Computed values

| Crystal | System | Method | Remark | Lower limit of log10(uptake rate on TiN(100) / uptake rate on SiO<sub>2</sub>) at 150 °C | Lower limit of log10(uptake rate on TiN(100) / uptake rate on SiO<sub>2</sub>) at 250 °C | Upper end of the estimated range of log10 of the TiN(100)-to-SiO<sub>2</sub> uptake rate ratio at 150 °C | Upper end of the estimated range of log10 of the TiN(100)-to-SiO<sub>2</sub> uptake rate ratio at 250 °C |
|---|---|---|---|---|---|---|---|
| bare TiN(100) versus amorphous SiO<sub>2</sub> with 4.1 OH per nm² | initial uptake of bis(cyclopentadienyl)ruthenium after the inhibitor acetic acid (100 Pa; a full layer wherever it stays), at 10 Pa precursor | transition-state theory on r²SCAN+rVV10 (no better than guessing on published processes) | this method missed its lab check on sticking probabilities; first steps on ideal surfaces, not a film's selectivity; one patch of a glass that a learned potential made; the limits are for a further step that takes 1 s or no time; the slab has a lower form; this approach missed its lab check on selectivity; uptake on SiO2 may be too high; uptake on TiN(100) may be too low | -9.4 | -7.6 | -4.3 | -3.3 |